{"compound": "Al3Sc", "space_group": "Pm-3m, no. 221", "system": "freestanding (110) thin film (t = 1.3 nm), 9 atomic layers, both faces Al-terminated, with 4.2 H atoms/nm² adsorbed in an ordered layer on the top face, 300 K, current along [1-10]", "method": "PBEsol on rescaled r2SCAN geometries", "remark": "not checked against measurements", "width-normalised Sharvin conductance G_Sh/W [G₀/nm]": 7.87, "conductance per unit cross-section in the ballistic limit [×10¹⁵ S/m²]": 0.471, "ballistic conductance per unit area relative to bulk": 0.817, "CRTA conductivity divided by the bulk value at identical τ": 0.488, "fraction of the adsorbate-free film's ballistic conductance along the same lattice direction": 1.08}
{"compound": "W2N", "space_group": "I4_1/amd, no. 141", "system": "freestanding (100) thin film (t = 0.64 nm), 3 atomic layers, 300 K, current along [001]", "method": "PBEsol + non-self-consistent spin-orbit coupling on rescaled r2SCAN geometries", "remark": "not checked against measurements", "ballistic electrical conductance per unit width with a rigid -0.2 eV shift of the Fermi level [G₀/nm]": 3.12, "ballistic electrical conductance per unit width with a rigid -0.1 eV shift of the Fermi level [G₀/nm]": 3.80, "ballistic electrical conductance per unit width with a rigid +0.1 eV shift of the Fermi level [G₀/nm]": 2.50, "ballistic electrical conductance per unit width with a rigid +0.2 eV shift of the Fermi level [G₀/nm]": 3.62}
{"compound": "HfN", "space_group": "Fm-3m", "system": "free-standing 0.39 nm thick (111) film, 3 atomic layers, both faces Hf-terminated, 300 K, current along [1-21]", "method": "r2SCAN", "remark": "not checked against measurements; magnetic here, unlike the bulk, perhaps spuriously", "ballistic electrical conductance per unit width with a rigid -0.2 eV shift of the Fermi level [G₀/nm]": 4.83, "ballistic electrical conductance per unit width with a rigid -0.1 eV shift of the Fermi level [G₀/nm]": 4.82, "ballistic electrical conductance per unit width with a rigid +0.1 eV shift of the Fermi level [G₀/nm]": 5.24, "ballistic electrical conductance per unit width with a rigid +0.2 eV shift of the Fermi level [G₀/nm]": 5.40}
{"compound": "Al3Ir", "space_group": "P6_3/mmc, no. 194", "system": "freestanding (0001) thin film (t = 3.1 nm), 24 atomic layers, both faces Al-terminated and cut 1.32 Å above the next Al/Ir layer, 300 K, current along [1-100]", "method": "RPBE on rescaled r2SCAN geometries", "remark": "not checked against measurements", "ballistic electrical conductance per unit width with a rigid -0.2 eV shift of the Fermi level [G₀/nm]": 12.3, "ballistic electrical conductance per unit width with a rigid -0.1 eV shift of the Fermi level [G₀/nm]": 12.3, "ballistic electrical conductance per unit width with a rigid +0.1 eV shift of the Fermi level [G₀/nm]": 12.0, "ballistic electrical conductance per unit width with a rigid +0.2 eV shift of the Fermi level [G₀/nm]": 11.8}
{"compound": "WSi2", "space_group": "I4/mmm, no. 139", "system": "freestanding (110) thin film (t = 1.14 nm), 5 atomic layers, with 5.6 H atoms/nm² adsorbed in an ordered layer on the top face, 300 K, current along [1-1-1]", "method": "RPBE on rescaled r2SCAN geometries", "remark": "not checked against measurements", "ballistic electrical conductance per unit width with a rigid -0.2 eV shift of the Fermi level [G₀/nm]": 8.60, "ballistic electrical conductance per unit width with a rigid -0.1 eV shift of the Fermi level [G₀/nm]": 7.99, "ballistic electrical conductance per unit width with a rigid +0.1 eV shift of the Fermi level [G₀/nm]": 6.07, "ballistic electrical conductance per unit width with a rigid +0.2 eV shift of the Fermi level [G₀/nm]": 5.88}
{"compound": "Pd2Al3", "space_group": "P-3m1, no. 164", "system": "freestanding (10-10) thin film (t = 0.8 nm), 7 atomic layers, both faces Al-terminated, 300 K, current along [0001]", "method": "PBEsol on rescaled r2SCAN geometries", "remark": "not checked against measurements", "ballistic electrical conductance per unit width with a rigid -0.2 eV shift of the Fermi level [G₀/nm]": 3.36, "ballistic electrical conductance per unit width with a rigid -0.1 eV shift of the Fermi level [G₀/nm]": 3.37, "ballistic electrical conductance per unit width with a rigid +0.1 eV shift of the Fermi level [G₀/nm]": 3.14, "ballistic electrical conductance per unit width with a rigid +0.2 eV shift of the Fermi level [G₀/nm]": 3.40}
{"compound": "Ru2Al3", "space_group": "I4/mmm", "system": "free-standing 2.86 nm thick (001) film, 20 atomic layers, both faces Al-terminated and cut 1.26 Å above the next Ru layer, 300 K, current along [110]", "method": "PBEsol + non-self-consistent spin-orbit coupling on rescaled r2SCAN geometries", "remark": "not checked against measurements", "ballistic electrical conductance per unit width with a rigid -0.2 eV shift of the Fermi level [G₀/nm]": 22.4, "ballistic electrical conductance per unit width with a rigid -0.1 eV shift of the Fermi level [G₀/nm]": 20.0, "ballistic electrical conductance per unit width with a rigid +0.1 eV shift of the Fermi level [G₀/nm]": 16.9, "ballistic electrical conductance per unit width with a rigid +0.2 eV shift of the Fermi level [G₀/nm]": 15.6}
{"compound": "PtAl", "space_group": "P213", "system": "free-standing 0.73 nm thick (100) film, 6 atomic layers, both faces Al/Pt-terminated and cut 0.92 Å above the next Al/Pt layer, with 4.2 Cl atoms/nm² adsorbed in an ordered layer on the top face, 300 K, current along the more conductive in-plane <100> axis", "method": "PBEsol + non-self-consistent spin-orbit coupling on rescaled r2SCAN geometries", "remark": "not checked against measurements", "width-normalised Sharvin conductance G_Sh/W [G₀/nm]": 3.43, "conductance per unit cross-section in the ballistic limit [×10¹⁵ S/m²]": 0.364, "ballistic conductance per unit area relative to bulk": 1.84, "CRTA conductivity divided by the bulk value at identical τ": 1.76, "fraction of the adsorbate-free film's ballistic conductance along the same lattice direction": 0.837}
{"compound": "AuAl2", "space_group": "Fm-3m, no. 225", "system": "freestanding (110) thin film (t = 0.21 nm), 1 atomic layer, 300 K, current along [001]", "method": "RPBE on rescaled r2SCAN geometries", "remark": "not checked against measurements", "width-normalised Sharvin conductance G_Sh/W [G₀/nm]": 3.74, "conductance per unit cross-section in the ballistic limit [×10¹⁵ S/m²]": 1.35, "ballistic conductance per unit area relative to bulk": 1.85, "CRTA conductivity divided by the bulk value at identical τ": 1.30}
{"compound": "Pt2Si", "space_group": "I4/mmm", "system": "free-standing 0.2 nm thick (112) film, 1 atomic layer, 300 K, current along [11-1]", "method": "PBEsol + non-self-consistent spin-orbit coupling on rescaled r2SCAN geometries", "remark": "not checked against measurements", "ballistic electrical conductance per unit width with a rigid -0.2 eV shift of the Fermi level [G₀/nm]": 2.28, "ballistic electrical conductance per unit width with a rigid -0.1 eV shift of the Fermi level [G₀/nm]": 2.50, "ballistic electrical conductance per unit width with a rigid +0.1 eV shift of the Fermi level [G₀/nm]": 2.86, "ballistic electrical conductance per unit width with a rigid +0.2 eV shift of the Fermi level [G₀/nm]": 3.16}